Computed values

amorphous HfO$_2$ at zero adsorbate coverage, etch step CF3I(g) → CF3 (on 1 Hf and 1 O) + I (on 1 Hf) (CF3I breaking its C-I bond), simulation cell with a 1.19 nm² cross-section parallel to the surface; r²SCAN+rVV10 (remark: one patch of a glass that a learned potential made); I-C distance at the transition state (a bond that the reaction breaks) 2.97 Å; lower bound on the transition state's imaginary frequency 220 cm-1
polar orthorhombic ZrO$_2$ (space group Pca2₁), (111)-oriented film under -2% epitaxial (biaxial) strain, coherent polarization switching through the tetragonal phase; r²SCAN+rVV10 (remark: not checked against measurements); switching barrier 34.4 meV per formula unit; spontaneous polarization (half the charge switched along c) 58.1 μC/cm²; spontaneous polarization (normal to the film) 34.7 μC/cm²
a-InGaZnO (In:Ga:Zn = 3:1:1), In atom (bonded to 5 O and 1 H; to 6 O without the defect; 1.85 Å from the defect) at an O vacancy holding one H (charge -1; as H on metal; the missing O was bonded to 2 In and 2 Zn; nearest metals Ga at 1.6 Å, In at 1.6 Å, Zn at 2.1 Å, Ga at 3.2 Å and Zn at 3.4 Å); HSE06 on r²SCAN geometries (remark: such values missed their lab check, which had only other elements; a learned potential made the glass; it may ionize in a larger cell; metals trap two of the electrons, and in HSE06 such forms are almost never as stable as charge +1); quadrupole coupling C_Q of ¹¹⁵In -142 MHz
Mo(110) surface alloy with 25 at.% Al in the outermost layer; r²SCAN+rVV10 (remark: the added element's arrangement is assumed); d-band centre of top-layer Mo relative to the Fermi level -0.09 eV
SiO$_2$ on Si$_{0.75}$Ge$_{0.25}$(110) pseudomorphic to Si, mean line of the regular Si atoms inside the amorphous SiO2 in a stack; PBEsol ΔSCF on HSE06 geometries (remark: one small model of the interface; includes this model's interface dipole); core-level Si 2p binding energy (from the valence band maximum of Si0.75Ge0.25, calibrated to one measured line) 103.47 eV
elementary step CH$_3$C(C)C(CH$_2$)CH$_3$* + * → CH$_3$C(C)C(CH)CH$_3$* + H* on Ru(0001); harmonic transition-state theory on r²SCAN+rVV10//rev-vdW-DF2 (remark: the same calculation in rev-vdW-DF2 missed its lab check on barriers); log10 of the forward rate constant in s⁻¹ (200 °C) 12.5; log10 of the forward rate constant in s⁻¹ (300 °C) 12.6; log10 of the forward rate constant in s⁻¹ (400 °C) 12.7; log10 of the backward rate constant in s⁻¹ (300 °C, per site at unit coverages) 5.9
substitutional Mo at a top-layer Ni site of the Ni-terminated δ-Ni$_2$Si(100) surface, b < a < c setting; r²SCAN+rVV10 on rescaled rev-vdW-DF2 geometries (remark: the same calculation in rev-vdW-DF2 missed its lab check on pure metals); segregation energy (from the like site 4.4 Å deep, negative if this site is favored) 0.53 eV
atomic Cl adsorbed on amorphous InGaZnO4 with 6.9 OH per nm², coverage 0.86 per nm²; r²SCAN+rVV10 (remark: not checked against measurements; one small patch, and a learned potential made the glass; the surface is metastable, as it has a lower form); adsorption energy (negative if bound) -1.68 eV; adsorption energy (against half a free Cl2 molecule) -0.37 eV
gas-phase dissociation SiF4(PMe3)⁺ (in loosely held pieces) → SiF4⁺ + PMe3; ωB97M-V//ωB97X-D3(BJ) (remark: not checked against measurements); dissociation energy at 0 K 7.45 eV
diamond cubic Si (space group Fd-3m), Cu on Si's site, charge -2, spin 1/2, about Cs symmetry, nucleus: Cu with 4 Si at 2.27 to 2.31 Å, part of the defect, 2.31 Å from the atom with the most spin; r²SCAN on HSE06 geometries (remark: not checked against measurements); quadrupole coupling eQVzz/h of ⁶³Cu -47.7 MHz
O⁻ production by DEA to gas-phase MoOCl$_3$ with MoCl$_3$ as the neutral fragment; PBE0-D3(BJ)//ωB97X-D3(BJ) (remark: not checked against measurements); thermochemical threshold energy at 0 K 4.46 eV
gas-phase reaction LaCl2Br → LaCl2 + Br; a collision-limit estimate on ωB97M-V//PBE0-D3(BJ) (remark: not checked against measurements); log10 of an upper bound on the high-pressure rate constant in s⁻¹ (200 °C) -34.0; log10 of an upper bound on the high-pressure rate constant in s⁻¹ (300 °C) -25.2; log10 of an upper bound on the high-pressure rate constant in s⁻¹ (400 °C) -19.0
Σ75 52.2° asymmetric (3 $\bar{4}$ 0)/(2 $\bar{1}$1 10) GB in fcc Ir with segregated C, lowest-energy solute arrangement identified, 5.41 per nm²; DFT (r2SCAN) (remark: the solute changed the boundary's structure); shortest C-Ir distance 1.93 Å; mean Bader charge of the C solute atoms -0.52 e; mean Voronoi volume of the C solute atoms 11.1 Å³
ZrO$_2$ with the monoclinic P21/c structure and 12.5% cationic substitution by C, zero external stress, random alloy modelled by one Zr$_{28}$C$_4$O$_{64}$ SQS; r²SCAN+rVV10; effective coordination number of C 3.0; mean bond length of C 1.285 Å; effective coordination number of Zr 6.4; mean bond length of Zr 2.131 Å; effective coordination number of O 2.8; mean bond length of O 1.963 Å
zincblende Si$_{0.5}$Ge$_{0.5}$, oxygen–phosphorus complex ($\mathrm{O_{i}}$–$\mathrm{P_{Ge}}$), an ordered alloy, charge +1, atom: O with 1 Si at 1.60 Å and 1 Ge at 1.81 Å, part of the defect; PBEsol ΔSCF on r²SCAN geometries (remark: such values missed their lab check; one k-point can split like atoms by about 0.3 eV); core-level O 1s binding-energy shift (relative to interstitial O at charge 0) 0.43 eV
a-InGaZnO (In:Ga:Zn = 5:1:3), O atom (bonded to 2 In and 1 Zn; to 2 In and 2 Zn without the defect; 3.53 Å from the defect) at an O vacancy (charge +2; the missing O was bonded to 1 Ga and 2 Zn; nearest metals Zn at 2.4 Å, Zn at 2.5 Å, Ga at 2.7 Å, In at 2.9 Å and Ga at 3.4 Å); DFT (r2SCAN) (remark: not checked against measurements; a learned potential made the glass; without the cell's charged background, about 0.2 eV higher per unit of positive charge; with the core hole its sign may differ); initial-state O 1s binding-energy shift (relative to its element's mean in the defect-free film) -0.07 eV; initial-state O 1s binding-energy shift (relative to the same atom without the defect) -0.06 eV
CH$_3$CH* → CH$_3$* + CH* on Si-terminated PtSi(011) (lattice parameters b < a < c); optB88-vdW//rev-vdW-DF2 (remark: the same calculation in rev-vdW-DF2 missed its lab check); activation barrier from the adsorbed reactant 2.34 eV
two-atom system of uncharged Ca and Ga in free space, b = 0 trajectory on the lowest electronic state found, as a function of relative translational energy; scalar-relativistic LDA (remark: not checked against measurements); distance of closest approach (at 1 eV) 2.062 Å; distance of closest approach (at 3 eV) 1.873 Å; distance of closest approach (at 10 eV) 1.572 Å; distance of closest approach (at 30 eV) 1.282 Å; distance of closest approach (at 100 eV) 0.989 Å; distance of closest approach (at 300 eV) 0.734 Å
alpha-quartz SiO$_2$ (space group P3$_2$21), interstitial iron ($\mathrm{Fe_{i}}$), charge +1, spin 3/2, about C2 symmetry, nucleus: Fe with 4 O at 2.11 Å, part of the defect and with the most spin; hybrid DFT (HSE06) (remark: transition-metal guests' couplings missed their lab check; the orbital term is left out, and may be large); isotropic ⁵⁷Fe hyperfine coupling a -33.2 MHz; axial ⁵⁷Fe hyperfine coupling b (A∥ = a + 2b) -1.46 MHz
a-InGaZnO (In:Ga:Zn = 1:3:2), O atom (bonded to 2 Ga and 1 Zn at 1.87 to 1.98 Å), non-defective cell, melt-quench realization 3; HSE06 on r²SCAN geometries (remark: such values missed their lab check; a learned potential made the glass); quadrupole coupling C_Q of ¹⁷O 6.35 MHz
gaseous Cr(PF3), name: (trifluorophosphine)chromium; ωB97X-D3(BJ); Cr-P distance 2.688 Å
gaseous Mo(CNMe), name: (methyl isocyanide)molybdenum; ωB97M-V//ωB97X-D3(BJ) (remark: a ground state's spin is unsure); change in the cation's energy on relaxing from the neutral's geometry -1.22 eV
β-Si$_3$N$_4$, hydrogen–phosphorus complex ($\mathrm{H_{i}}$–$\mathrm{P_{Si}}$), charge +1, spin 1/2, about C1 symmetry, nucleus: Si with 4 N at 1.73 to 1.74 Å, 2.66 Å from the atom with the most spin; r²SCAN on HSE06 geometries (remark: this charge is never the stable one; the isotropic part lacks core polarization); isotropic ²⁹Si hyperfine coupling a -3.27 MHz; axial ²⁹Si hyperfine coupling b (A∥ = a + 2b) -0.51 MHz
0.781 at.% As-substituted Si (Fd-3m, impurity density 3.9×10²⁰ cm⁻³), periodic neutral impurities, r2SCAN lattice of the undoped host, spin-orbit coupling neglected; TASK on r²SCAN geometries (remark: not checked against measurements); Fermi level above the conduction band edge (undoped host with as many electrons in rigid bands) 0.168 eV; density of states at the Fermi level (undoped host with as many electrons in rigid bands) 4e+21 per eV per cm³
the gas-phase reaction AlMe2(NiPr2) → AlHMe2 + iPrN=CMe2; ωB97M(2)//PBE0-D3(BJ) (remark: not checked against measurements); reaction enthalpy at 298 K 156.0 kJ/mol
Cu(111) under a methylated silica monolayer that faces it with 4 metal-bound oxygens per Si8O12 cell, a model of a low-k dielectric; DFT (r2SCAN) (remark: not checked against measurements; an idealized interface); energy gained as the hydroxylated monolayer bonds to the metal and releases H2 (positive if favorable) 0.139 J/m²
Zr lattice-matched in-plane to an V(100) substrate, 2 monolayers; r²SCAN+rVV10 (remark: the slab's magnetism may be an artefact); work function 4.19 eV; shortest distance from the first layer to substrate V 2.97 Å; magnitude of the top layer's Hirshfeld spin moment per atom 0.54 μB; top layer's d-band centre relative to the Fermi level 1.56 eV
post-reaction complex of the abstraction AlH(CH$_3$)$_2$ + O → Al(CH$_3$)$_2$ + OH in the gas phase, triplet state; ωB97M-V//ωB97X-D3(BJ) (remark: not checked against measurements); enthalpy at 298 K relative to the separated reactants -272.5 kJ/mol
thermal ALD of Rh on Rh(111) using RhH(CO)4 and (CH3)2NNH2, doses: 10 Pa for 2 s then 100 Pa for 10 s, with 5 s purges; a mean-field microkinetic model on optB88-vdW//rev-vdW-DF2 (worse than guessing on published processes) (remark: this model missed its lab check; the model has no sink for the precursor's carbon, so any that stays limits growth; unlimited, CVD-like growth from an endless supply of gas, with solid C favoured); net Rh growth per cycle (100 °C) 22 atoms/nm²; net Rh growth per cycle (200 °C) 15000 atoms/nm²
a Ge dangling bond (backed by three Ge) with added OH near the interface of Al2O3 on Ge(001), 0.5 Å into the Ge from interface 2, the lower (001) face of Ge against Al2O3; DFT (r2SCAN) (remark: one site in one model; shallow levels aren't counted; a lower structure may be missing); stable charge across the gap of Ge 0.00 e
cyclo-C(C)CCHCHCH/Al$_3$Sc(111) (Al/Sc termination); optB88-vdW//rev-vdW-DF2 (remark: the same calculation in rev-vdW-DF2 missed its lab check); formation energy (against CH4(g) and H2(g)) 7.20 eV
clean tungsten (110) surface, MoCl5 adsorbed on a full inhibitor layer of 1,2-ethanedithiol (bound by ethanedithiol → C2H4* + 2 S* + H2; 2.0 per nm²), cell footprint 1.48 nm²; optB88-vdW//r²SCAN+rVV10 (remark: not checked against measurements); molecular adsorption energy (negative if bound) -1.31 eV